- MgAl (space group Pmma): MACE-MPA-0 (machine-learned potential) highest Gamma-point phonon wavenumber of the calculated cell 267.1 1/cm, enthalpy of mixing ΔH$_{mix}$ with respect to pure P63/mmc magnesium and P63/mmc aluminum 2.513 meV per atom
- Tl$_6$NbAsSe$_8$ (space group P-43m): PET-OMat-S (machine-learned potential) highest Gamma-point phonon wavenumber of the calculated cell 305.4 1/cm, formation energy referenced to the I-43m phases of Tl$_3$AsSe$_4$ and Tl$_3$NbSe$_4$ 2.476 meV per atom
- Ta$_2$NbWO$_8$ (space group Pmmm): CHGNet 0.3.0 (machine-learned potential) (remark: doubtful: it relaxed to a cell whose proportions differ from the given one's by over 8%) highest Gamma-point phonon wavenumber of the calculated cell 507.6 1/cm
- luzonite AlGa$_3$As$_4$: GFN1-xTB (tight binding) highest Gamma-point phonon wavenumber of the calculated cell 313.6 1/cm, formation energy referenced to the F-43m phases of GaAs and AlAs -22.52 meV per atom
- Ti$_2$SnSiO$_8$ (space group I-4m2): SevenNet-0 (machine-learned potential) highest Gamma-point phonon wavenumber of the calculated cell 899.2 1/cm
- tetragonal perovskite strontium zirconium oxide: GGA-PBEsol highest Gamma-point phonon wavenumber of the calculated cell 798.2 1/cm
- Si$_4$GeC (space group Pm): PET-MAD-S 1.6 (machine-learned potential) highest Gamma-point phonon wavenumber of the calculated cell 894.4 1/cm
- BaSrHfTiO$_6$ (space group Pmmm): GGA-PBE highest Gamma-point phonon wavenumber of the calculated cell 756.0 1/cm